First-principles data

## Bi2O2Se [#139], -1.5% uniaxial strain along [001]
GGA-PBEsol results
E_strained − E_unstrained: 1.401 meV per atom
applied uniaxial stress (σ > 0 for tension): -1.614 GPa

## Mo2SSe3, sheet, +1.6% uniaxial strain along a shortest lattice vector
LDA results
remark: doubtful
electron affinity: 3.8 eV

## W-Re compound WRe [#65], -2% biaxial strain in the (100) plane
r²SCAN results
theoretical band gap Eg: 0.0 eV

## Cd2HgS2Se [#156]
LDA results
volume: 26 Å3/atom

## Sr2CuO3 [Immm], +1.5% biaxial strain in the (001) plane
AM05 results
mean density of states in a window of roughly ±0.2 eV centred on EF: 0.113 states/eV per atom

## zinc blende SnC [#216]
GGA-PBEsol results
ν (Hill average): 0.232
Vickers hardness HV from an empirical formula: 13.21 GPa
speed of sound (longitudinal, polycrystalline): 6.069 km s⁻¹
polycrystalline shear wave velocity: 3.588 km s⁻¹
Debye temperature derived from elastic moduli: 469.9 K

## cadmium zinc sulfide CdZn4S5 [#119]
GGA-PBEsol results
remark: doubtful: it includes the strain energy of another functional's geometry
heat of formation: -0.8 eV per atom

## gallium aluminum oxide Ga3AlO6 [#8]
RPBE+D3 results
hole effective mass mh* harmonically averaged over directions: 3.429 mₑ

## Mn-Ir-Al compound Mn3Ir2Al3 [#187], -1% uniaxial strain along [0001]
GGA-PBE results
magnetic moment: 1.2 μB/atom

## copper indium gallium oxide Cu4InGa3O8 [#12]
LDA results
lowest zone-centre optic mode frequency (negative when imaginary): 48.42 cm-1

## gallium aluminum antimonide Ga2Al3Sb5 [#44], -2.25% biaxial strain in the (100) plane, other dimensions held
rSCAN results
hole effective mass mh* harmonically averaged over directions: 0.180 mₑ

## barium lead tin oxide BaPb2Sn3O9 [#123], +3% biaxial strain in the (001) plane
GGA-PBE results
length of lattice vector a: 4.273 angstrom
cell length c: 12.21 angstrom
crystal density: 7.833 g cm⁻³
avg. NN distance rNN: 2.255 angstrom
shortest bond length from Sn to its first coordination sphere: 2.021 angstrom
longest Sn–neighbour distance in the first coordination sphere: 2.136 angstrom